Crystal & Symmetry & System & Theory & Remark & Result \\
\hline
wurtzite gallium mononitride & - & Ta substituting for Ga, μ$_{tot}$(q = +2) = 0 μB, μ$_{tot}$(q = +1) = 1 μB & HISS & such values missed their lab check & ΔE$_{rel}$ at q = +2, initial geometry q = +1 0.76 eV; Huang–Rhys factor S for relaxation in charge state +2 from the geometry of charge state +1 16; effective phonon energy ħΩ in charge state +2, along the +2/+1 configuration coordinate 43 meV; ΔE$_{rel}$ at q = +1, initial geometry q = +2 0.70 eV; Huang–Rhys factor S for relaxation in charge state +1 from the geometry of charge state +2 16; effective phonon energy ħΩ in charge state +1, along the +2/+1 configuration coordinate 39 meV \\
monoclinic hafnium dioxide & P2$_{1}$/c & H interstitial, μ$_{tot}$(q = 0) = 1 μB, μ$_{tot}$(q = -1) = 0 μB & r²SCAN & one charge is never the lowest (negative U); such values missed their lab check & ΔE$_{rel}$ at q = 0, initial geometry q = -1 1.49 eV; Huang–Rhys factor S for relaxation in charge state 0 from the geometry of charge state -1 45; effective phonon energy ħΩ in charge state 0, along the 0/-1 configuration coordinate 29 meV; ΔE$_{rel}$ at q = -1, initial geometry q = 0 1.91 eV; Huang–Rhys factor S for relaxation in charge state -1 from the geometry of charge state 0 46; effective phonon energy ħΩ in charge state -1, along the 0/-1 configuration coordinate 38 meV \\
quartz (silicon(IV) oxide) & P3$_{2}$21 & Ir interstitial, spin state with total moment 0 μB for defect charge -1 and 1 μB for defect charge -2, metastable form of the defect at charge -2 & DD-r2SCAN & from an extrapolated curve; such values missed their lab check & ΔE$_{rel}$ at q = -2, initial geometry q = -1 3.05 eV \\
cubic indium sesquioxide & - & S substituting for O, μ$_{tot}$(q = +2) = 0 μB, μ$_{tot}$(q = +1) = 1 μB & HISS & a lower electronic state was found; one charge is never the lowest (negative U); from an extrapolated curve; such values missed their lab check & ΔE$_{rel}$ at q = +1, initial geometry q = +2 2.16 eV; Huang–Rhys factor S for relaxation in charge state +1 from the geometry of charge state +2 80 \\
4H-carborundum & - & Pd substituting for Si, at a hexagonal (h) Si lattice site, total spin moment 2 μB in the 0 charge state and 3 μB in the -1 charge state & DD-r2SCAN & such values missed their lab check & ΔE$_{rel}$ at q = 0, initial geometry q = -1 0.28 eV; Huang–Rhys factor S for relaxation in charge state 0 from the geometry of charge state -1 3.8; effective phonon energy ħΩ in charge state 0, along the 0/-1 configuration coordinate 61 meV; ΔE$_{rel}$ at q = -1, initial geometry q = 0 0.29 eV; Huang–Rhys factor S for relaxation in charge state -1 from the geometry of charge state 0 3.9; effective phonon energy ħΩ in charge state -1, along the 0/-1 configuration coordinate 64 meV \\
diamond cubic elemental silicon & Fd-3m & substitutional Sn atom complexed with a H interstitial, spin state with total moment 0 μB for defect charge +1 and 1 μB for defect charge 0, metastable form of the defect at charge +1 & HISS & one charge is never the lowest (negative U); such values missed their lab check & ΔE$_{rel}$ at q = +1, initial geometry q = 0 0.14 eV; Huang–Rhys factor S for relaxation in charge state +1 from the geometry of charge state 0 12; effective phonon energy ħΩ in charge state +1, along the +1/0 configuration coordinate 12 meV; ΔE$_{rel}$ at q = 0, initial geometry q = +1 0.20 eV; Huang–Rhys factor S for relaxation in charge state 0 from the geometry of charge state +1 13; effective phonon energy ħΩ in charge state 0, along the +1/0 configuration coordinate 15 meV \\
monoclinic ordered Hf$_{0.5}$Zr$_{0.5}$O$_{2}$ & Pc & Pt substituting for Hf, spin state with total moment 0 μB for defect charge -2 and 1 μB for defect charge -3, metastable form of the defect at charge -3 & r²SCAN & one charge is never the lowest (negative U); such values missed their lab check & ΔE$_{rel}$ at q = -2, initial geometry q = -3 1.36 eV; Huang–Rhys factor S for relaxation in charge state -2 from the geometry of charge state -3 28; effective phonon energy ħΩ in charge state -2, along the -2/-3 configuration coordinate 44 meV; effective phonon energy ħΩ in charge state -3, along the -2/-3 configuration coordinate 36 meV \\
monoclinic zirconium oxide & P2$_{1}$/c & Ge substituting for Zr, μ$_{tot}$(q = +1) = 1 μB, μ$_{tot}$(q = 0) = 0 μB & HISS & such values missed their lab check & ΔE$_{rel}$ at q = +1, initial geometry q = 0 1.28 eV; Huang–Rhys factor S for relaxation in charge state +1 from the geometry of charge state 0 31; effective phonon energy ħΩ in charge state +1, along the +1/0 configuration coordinate 36 meV; ΔE$_{rel}$ at q = 0, initial geometry q = +1 1.41 eV; Huang–Rhys factor S for relaxation in charge state 0 from the geometry of charge state +1 32; effective phonon energy ħΩ in charge state 0, along the +1/0 configuration coordinate 39 meV \\
wurtzite zinc monoxide & - & N substituting for O, μ$_{tot}$(q = +1) = 2 μB, μ$_{tot}$(q = 0) = 1 μB & DD-r2SCAN & one charge is never the lowest (negative U); such values missed their lab check & ΔE$_{rel}$ at q = +1, initial geometry q = 0 0.68 eV; Huang–Rhys factor S for relaxation in charge state +1 from the geometry of charge state 0 27; effective phonon energy ħΩ in charge state +1, along the +1/0 configuration coordinate 20 meV; ΔE$_{rel}$ at q = 0, initial geometry q = +1 1.02 eV; Huang–Rhys factor S for relaxation in charge state 0 from the geometry of charge state +1 31; effective phonon energy ħΩ in charge state 0, along the +1/0 configuration coordinate 29 meV \\
monoclinic indium gallium zinc oxide & P2/m & vacancy on the Zn sublattice complexed with a H interstitial, ordered cation arrangement, net magnetization 1 μB (q = 0), 0 μB (q = -1) & HISS & one charge is never the lowest (negative U); such values missed their lab check & ΔE$_{rel}$ at q = 0, initial geometry q = -1 1.44 eV; Huang–Rhys factor S for relaxation in charge state 0 from the geometry of charge state -1 53; effective phonon energy ħΩ in charge state 0, along the 0/-1 configuration coordinate 24 meV; ΔE$_{rel}$ at q = -1, initial geometry q = 0 1.65 eV; Huang–Rhys factor S for relaxation in charge state -1 from the geometry of charge state 0 47; effective phonon energy ħΩ in charge state -1, along the 0/-1 configuration coordinate 32 meV \\
diamond-cubic germanium & Fd-3m & substitutional Ga atom complexed with a lattice vacancy, μ$_{tot}$(q = -2) = 1 μB, μ$_{tot}$(q = -3) = 0 μB & HSE06 & less sure for a partly filled level; depends on the cell's size; such values missed their lab check & ΔE$_{rel}$ at q = -2, initial geometry q = -3 0.04 eV; Huang–Rhys factor S for relaxation in charge state -2 from the geometry of charge state -3 3.9; effective phonon energy ħΩ in charge state -2, along the -2/-3 configuration coordinate 11 meV; ΔE$_{rel}$ at q = -3, initial geometry q = -2 0.05 eV; Huang–Rhys factor S for relaxation in charge state -3 from the geometry of charge state -2 4.4; effective phonon energy ħΩ in charge state -3, along the -2/-3 configuration coordinate 12 meV \\
3C-gallium monophosphide & - & O substituting for P complexed with Zn substituting for Ga, μ$_{tot}$(q = 0) = 0 μB, μ$_{tot}$(q = -1) = 1 μB & r²SCAN & one charge is never the lowest (negative U); such values missed their lab check & ΔE$_{rel}$ at q = 0, initial geometry q = -1 0.66 eV; ΔE$_{rel}$ at q = -1, initial geometry q = 0 0.10 eV \\
C & Fd-3m & F on C's site, net spin 0 μB at charge +1 and 1 μB at charge 0 & HISS & such values missed their lab check & ΔE$_{rel}$ at q = +1, initial geometry q = 0 0.30 eV; Huang–Rhys factor S for relaxation in charge state +1 from the geometry of charge state 0 8.4; effective phonon energy ħΩ in charge state +1, along the +1/0 configuration coordinate 35 meV; ΔE$_{rel}$ at q = 0, initial geometry q = +1 0.94 eV; Huang–Rhys factor S for relaxation in charge state 0 from the geometry of charge state +1 15; effective phonon energy ħΩ in charge state 0, along the +1/0 configuration coordinate 64 meV \\
beta-trisilicon tetranitride & - & Rh substituting for Si, μ$_{tot}$(q = -4) = 1 μB, μ$_{tot}$(q = -5) = 0 μB & HISS & an unsure charge correction; such values missed their lab check & ΔE$_{rel}$ at q = -4, initial geometry q = -5 0.99 eV; Huang–Rhys factor S for relaxation in charge state -4 from the geometry of charge state -5 28; effective phonon energy ħΩ in charge state -4, along the -4/-5 configuration coordinate 29 meV; ΔE$_{rel}$ at q = -5, initial geometry q = -4 1.21 eV; Huang–Rhys factor S for relaxation in charge state -5 from the geometry of charge state -4 26; effective phonon energy ħΩ in charge state -5, along the -4/-5 configuration coordinate 42 meV \\
alpha-aluminium oxide & R-3c & P substituting for O, μ$_{tot}$(q = 0) = 1 μB, μ$_{tot}$(q = -1) = 0 μB & HISS & such values missed their lab check & ΔE$_{rel}$ at q = 0, initial geometry q = -1 1.23 eV; Huang–Rhys factor S for relaxation in charge state 0 from the geometry of charge state -1 16; effective phonon energy ħΩ in charge state 0, along the 0/-1 configuration coordinate 66 meV; ΔE$_{rel}$ at q = -1, initial geometry q = 0 1.26 eV; Huang–Rhys factor S for relaxation in charge state -1 from the geometry of charge state 0 16; effective phonon energy ħΩ in charge state -1, along the 0/-1 configuration coordinate 67 meV \\
β-gallia & - & C substituting for O, oxygen site having 4 gallium neighbours, mean distance 2.01 Å, excess of spin-up over spin-down worth 1 μB at charge -1 and 0 μB at charge -2, charge -1 relaxed to a metastable form & r²SCAN & such values missed their lab check & ΔE$_{rel}$ at q = -1, initial geometry q = -2 0.94 eV; Huang–Rhys factor S for relaxation in charge state -1 from the geometry of charge state -2 23; effective phonon energy ħΩ in charge state -1, along the -1/-2 configuration coordinate 34 meV; ΔE$_{rel}$ at q = -2, initial geometry q = -1 1.04 eV; Huang–Rhys factor S for relaxation in charge state -2 from the geometry of charge state -1 23; effective phonon energy ħΩ in charge state -2, along the -1/-2 configuration coordinate 39 meV \\
zinc-blende SiGe & F-43m & Y on Si's site, an ordered alloy, net spin 0 μB at charge +1 and 1 μB at charge 0 & HISS & such values missed their lab check & ΔE$_{rel}$ at q = 0, initial geometry q = +1 0.21 eV \\
rutile (titanium(IV) oxide) & - & Ag substituting for Ti, spin state with total moment 1 μB for defect charge 0 and 0 μB for defect charge -1, metastable form of the defect at charge 0 & r²SCAN & the spin is unsure; depends on the cell's size; such values missed their lab check & ΔE$_{rel}$ at q = 0, initial geometry q = -1 0.63 eV; Huang–Rhys factor S for relaxation in charge state 0 from the geometry of charge state -1 9.7; effective phonon energy ħΩ in charge state 0, along the 0/-1 configuration coordinate 53 meV; ΔE$_{rel}$ at q = -1, initial geometry q = 0 0.68 eV; Huang–Rhys factor S for relaxation in charge state -1 from the geometry of charge state 0 11; effective phonon energy ħΩ in charge state -1, along the 0/-1 configuration coordinate 55 meV \\
monoclinic arsenic(III) selenide & P2$_{1}$/c & Hf substituting for As, occupying 4e with 3 Se neighbours at an average 2.42 Å & DD-RSH-CAM & a charge may not be stable; unreliable, as a larger cell changes the relaxation energy greatly; this method missed its lab check on levels & relaxation energy for hole capture in charge state 0 0.57 eV; average phonon energy ⟨ħω⟩ for hole trapping at a defect of charge 0 12 meV \\
hexagonal lanthanum(III) oxide & - & vacancy on the O sublattice, oxygen site having 6 lanthanum neighbours, mean distance 2.73 Å, excess of spin-up over spin-down worth 1 μB at charge +1 and 0 μB at charge 0 & r²SCAN & such values missed their lab check & ΔE$_{rel}$ at q = +1, initial geometry q = 0 0.59 eV; Huang–Rhys factor S for relaxation in charge state +1 from the geometry of charge state 0 16; effective phonon energy ħΩ in charge state +1, along the +1/0 configuration coordinate 25 meV; ΔE$_{rel}$ at q = 0, initial geometry q = +1 0.58 eV; Huang–Rhys factor S for relaxation in charge state 0 from the geometry of charge state +1 16; effective phonon energy ħΩ in charge state 0, along the +1/0 configuration coordinate 25 meV \\